Formula & Symmetry & System & Functional & Result \\
\hline
VAu & P4/mmm & lattice fixed to that of VPt & DFT-HSE06 & computed E$_{gap}$ 0.00 eV \\
RhPt$_3$Zn$_4$ & P4/mmm & - & vdW-DF-C09 & electronic density of states near the Fermi level (within about 0.2 eV) 0.217 states/eV per atom \\
CrIr$_5$ & Cmmm & - & DFT-r2SCAN & theoretical density 20.13 g/cc; average distance from each atom to its closest neighbor 2.680 angstrom; length of lattice vector a 3.815 angstrom; lattice parameter b 11.47 angstrom; unit cell dimension c 3.820 angstrom; avg. NN distance at the Ir site (12 neighbors) 2.703 angstrom \\
SrPd2In & R-3m & - & DFT-PBEsol & elastic tensor component C$_{13}$ 21.41 GPa; elastic tensor component C$_{33}$ 63.02 GPa; elastic tensor component C$_{44}$ 16.67 GPa; free-carrier plasma energy averaged over all directions 5.989 eV; basal-plane Drude plasma energy ħω_p 6.768 eV; intraband plasma frequency ω$_p$ (E ∥ c) 3.997 eV \\